Calculated properties

formula, symmetry, case, functional, mean atomic volume [Å^3/atom]
Mg2Pt3Si, R-3m, -, PBEsol, 15.9
In3B3N4P2, "Amm2, #38", pressure: 10 GPa, rev-vdW-DF2, 13.0